N on O's site near the interface of amorphous HfO2 on amorphous InGaZn4O7 (0.2 Å into the amorphous InGaZn4O7 from interface 2, at a site bonded to 2 Hf + 1 Zn) was studied in HISS (remark: one site in one model; shallow levels aren't counted; includes a wider rearrangement of the stack; a more oxidized form may be more stable), where its stable charge state q at E_F = E_V (amorphous InGaZn4O7) equals 5 e and its thermodynamically stable charge state for E_F at the a-InGaZn4O7 CBM equals -1 e.